First-principles data

Task: estimate the r2SCAN+rVV10 result for the etch step *AlBr + *Br → AlBr2(g) (the Al is an adatom, and takes Br from the terrace) on Al(111) with 3.6 Br per nm² on its terrace (1.10 nm² cell) (remark: not checked against measurements; another form of the site takes a further ligand with no barrier; the open-shell product is less sure).
Answer: overall reaction energy to the desorbed products 1.87 eV

Task: estimate the RPBE//r2SCAN+rVV10 result for the etch step (*Ge)(*Si)(*SiH)SiH + F2(g) → (*Si)(*SiH)SiHF + *GeF (F2 breaking the Si-Ge back bond; Ge in place of one of the site's Si neighbours) on Si(100)-(2×1), with one H on each dimer atom (1.18 nm² cell) (remark: not checked against measurements).
Answer: ΔE from the separated reactants to the product -5.38 eV

Task: estimate the rev-vdW-DF2 result for the reaction CHCOH* → CCOH* + H* on Rh(211) (remark: not checked against measurements).
Answer: reaction energy with each species adsorbed separately -0.21 eV

Q: What does optB88-vdW//r2SCAN+rVV10 give for the reaction [C2H3O2]* + WCl5 → Cl* + [C2H3O2]WCl4 at a full inhibitor layer of acetic acid (bound by AcOH + OH* → C2H3O2* + H2O; 3.4 per nm²), less one molecule per cell, on amorphous SiO2 with 4.1 OH/nm² (in-plane cell area 1.45 nm²) (remark: not checked against measurements; one patch of a glass that a learned potential made; the slab has a lower form)?
A: The ΔE, separated reactants → adsorbed products is -1.08 eV and the ΔE_rxn (separated reactants → separated products) is -0.09 eV.

Q: What does RPBE//rev-vdW-DF2 give for the reaction SiHF* → SiH* + F* on Mo/Si-terminated tetragonal MoSi2(110) (remark: not checked against measurements)?
A: The reaction energy with each species adsorbed separately is 0.30 eV.

Task: estimate the HSE06-D3(BJ)//r2SCAN+rVV10 result for the reaction O-H* + Hf(NEtMe)4 → O-Hf(NEtMe)3* + HNEtMe (Hf(NEtMe)4 = tetrakis(ethylmethylamido)hafnium) on β-Si3N4(0001) with 6.0 OH and 6.0 NH per nm² (1.50 nm² cell) (remark: not checked against measurements; the slab has a lower form).
Answer: ΔE, separated reactants → adsorbed products -1.82 eV, ΔE_rxn (separated reactants → separated products) -1.80 eV and gaseous product desorption energy 0.02 eV

Q: What does rev-vdW-DF2 give for the reaction Al(C2H5)I2* → AlI2* + C2H5* on Al-terminated θ-CuAl2(001) (remark: this method puts whole depositions too far uphill)?
A: The reaction energy with each species adsorbed separately is 0.09 eV.

Q: What does rev-vdW-DF2//r2SCAN+rVV10 give for the reaction HfCp(NMe2)3 → C11H22HfN3* + H* (by C-H scission; HfCp(NMe2)3 = (cyclopentadienyl)tris(dimethylamido)hafnium) at a full inhibitor layer of N,N-dimethylaniline (bound by PhNMe2 → C8H10N* + ½ H2; 1.9 per nm²) on clean (0001) facet of Ru (in-plane cell area 1.57 nm²) (remark: not checked against measurements; a product has no bond to the surface, and might desorb)?
A: The ΔE, separated reactants → adsorbed products is 0.23 eV.

Task: estimate the r2SCAN+rVV10//rev-vdW-DF2 result for the reaction Ir(EtCp)(chd)* + H* → Ir(chd)* + EtCpH* on Ir(111) (EtCpH: 1-ethylcyclopentadiene, chd: 1,3-cyclohexadiene) (remark: this method puts whole depositions too far uphill).
Answer: reaction energy with each species adsorbed separately -2.63 eV

Q: What does r2SCAN+rVV10 give for the reaction SiH2Cl* → SiH2* + Cl* (decomposition of an adsorbed fragment; the group's Cl moves to a surface Ge atom that is three or more bonds from its site, and its Si atom bonds to a surface Ge atom that is two bonds from its site) at the two atoms of one dimer (Ge-SiH2Cl and Ge-Cl) on otherwise clean Ge(001)-2×1 (2.56 nm² cell) (remark: not checked against measurements)?
A: The ΔE to the best-site product found is -0.02 eV.

Q: What does RPBE//r2SCAN+rVV10 give for the etch step *Hf + *NH2 + HBr(g) → *Hf-Br + NH3(g) (HBr turning NH2 into NH3) on aminated m-HfO2(001) (3.8 bridging NH2/nm², 3.8 bridging OH/nm²) (1.06 nm² slab cell) (remark: not checked against measurements; the surface is metastable, as it has a lower form)?
A: The ΔE_rxn (separated reactants → separated products) is -0.62 eV, the energy of the separated products relative to the separated reactants, at the most favourable site found is -0.50 eV and the ΔE from separated reactants to adsorbed products, prior to desorption is -0.88 eV.

Task: estimate the HSE06-D3(BJ)//r2SCAN+rVV10 result for the reaction Te (adatom) + P (top layer) → Te (top layer) + P (adatom) (an adatom's exchange into the top layer) on clean InP(110) (1.47 nm² cell) (remark: not checked against measurements).
Answer: energy of the products relative to the reactants 0.66 eV and ΔE to the best-site product found 0.50 eV